Calculated properties

monoclinic Na2ZnGeO4 (Pc)
functional: HSE06
calculated minimum vertical gap between the valence and conduction bands: 4.62 eV
calculated band gap with SOC: 4.56 eV

trigonal Ca7Mg4PtO12 (P3m1)
functional: PBE0
ΔE_f: -2.6 eV/atom